DFT results

DD-RSH-CAM predicts that N at a substitutional site in diamond cubic elemental silicon (space group Fd-3m) has a d_min(N–Si), q = 0 of 1.86 Å, an off-center distance of the N dopant, charge state 0 of 0.45 Å, a d_min(N–Si), q = -1 of 1.84 Å and an off-center distance of the N dopant, charge state -1 of 0.56 Å.
r²SCAN gives the N interstitial in tetragonal ordered Ge0.25Si0.75 (space group P-4m2) (chemically ordered alloy) a d_min(N–Si), q = +1 of 1.72 Å, a d_min(N–Si), q = 0 of 1.74 Å and a d_min(N–Si), q = -1 of 1.64 Å.
r²SCAN predicts that the N interstitial in beta-moly disilicide (space group P6222) (remark: this charge state isn't settled) has a d_min(N–Si), q = -3 of 1.71 Å.